At the HSE06 level, BaO$_{6}$PdSi$_{2}$ in I4/mmm, no. 139 shows a theoretical band gap of 3.4 eV.
According to HSE06, Al$_{2}$BiI$_{7}$ in P2$_{1}$/m, no. 11 has a theoretical band gap of 1.3 eV.
At the HSE06+D3 level, Br$_{5}$CsLa$_{2}$ in I4/mcm, no. 140 shows a theoretical band gap of 0.8 eV.
At the r2SCAN level, SrCaMnN3 in Cc shows a theoretical band gap of 0.2 eV.
At the HSE06 level, tetragonal lanthanum oxyfluoride shows a theoretical band gap of 6.3 eV.
According to r2SCAN+rVV10, Be$_{2}$CsO$_{3}$Rb in C2/m, no. 12 has a theoretical band gap of 2.6 eV.
According to HSE06, LaGa2(BO3)3 in P321 has a theoretical band gap of 6.2 eV.
At the GW (G0W0@r2SCAN) level, BaLa$_{2}$S$_{4}$ in Cmcm, no. 63 (start: r²SCAN) shows a theoretical band gap of 2.9 eV.
According to r2SCAN+rVV10, HgK$_{2}$Te$_{2}$ in I4/mmm, no. 139 has a theoretical band gap of 1.7 eV.
According to HSE06, TlSbTe2 in R-3m has a theoretical band gap of 0.3 eV.
According to r2SCAN, AlBO3 in C2/m has a theoretical band gap of 7.2 eV.
According to HSE06, CdF$_{7}$InPb in Cm, no. 8 has a theoretical band gap of 5.8 eV.